First-principles data

Formula, Space group, Functional, a-axis length [Å], Unit-cell parameter b [Å], c-axis length [Å], D_calc [g/cm³], Mean NN distance [Å], Minimum distance between any two atoms [Å]
TiTaGe2Si2, F222, DFT-PBEsol, 4.883, 8.420, 8.687, 8.002, 2.574, 2.559